First-principles data

Mn3Al2Ge (Cmmm)
functional: r2SCAN
mean atomic volume: 13.3 Å^3/atom

In3Ga5Sb5As3 (Pmm2), +0.5% biaxial strain in the (100) plane
functional: PBEsol
mean atomic volume: 28.7 Å^3/atom

orthorhombic ordered Sc₂P₀.₅As₀.₅Bi (Cmmm, orthorhombic), P2/m order with 62% unlike pairs
functional: PET-MAD-S 1.6 (machine-learned potential)
mean atomic volume: 23.4 Å^3/atom

RuPdSi (P4/nmm)
functional: PBEsol
mean atomic volume: 14.3 Å^3/atom